Calculated properties

CuPt-type In0.5Ga0.5As, lead-for-gallium substitution, 1 in 7; PBE+D3(BJ) (remark: doubtful: it includes the strain energy of another functional's geometry); substitution energy 1.29 eV
GaAlNP (11-20) (space group P3m1, No. 156), 10.6 Å film; rSCAN; ionization potential 5.32 eV
HfOS (001) (space group P213, No. 198), 8.5 Å film; DFT (PBEsol); surface energy 1.59 J/m²
Ru2PtCoAl2 (110) (space group P4mm, No. 99), 8.2 Å film; DFT (r2SCAN); net magnetic moment 0.55 μB per atom
TaSi3Ge4 (space group P-43m); DFT (LDA) (remark: doubtful); density of states within about 0.4 eV of the Fermi level 0.374 states/eV per atom
LaPt2Si2 (110) (space group P4/nmm, No. 129), 4.3 Å film; DFT (PBEsol); density of states within about 0.2 eV of the Fermi level 0.717 states/eV per atom
ordered PbGe0.5Sn0.5 (space group R3m, No. 160); DFT (r2SCAN); lattice constant a 4.627 Å; lattice constant c 22.85 Å
Si2CGe (space group R3m, No. 160), neutral antisite carbon on the germanium sublattice, 28-atom cell, from the pure elements; DFT (PBEsol) (remark: doubtful: it includes the strain energy of another functional's geometry); formation energy -0.46 eV
SnGe2SeTe2 (space group P3m1, No. 156), neutral antisite tellurium on the germanium sublattice (next to 6 Te), 24-atom cell, from the pure elements; rev-vdW-DF2; formation energy 1.43 eV
ordered Mg0.2Zn0.8S (100) (space group I-4, No. 82), 17.1 Å film; DFT (PBE) (remark: doubtful: it includes the strain energy of another functional's geometry); surface energy 0.86 J/m²
AlHfN2F (space group P-6m2, No. 187); PBE0@PBE; theoretical band gap 3.89 eV
Al6InGeP6As2 (space group P1, No. 1), middle pair; optB88-vdW (remark: doubtful); net spin moment of the cell 0.001 μB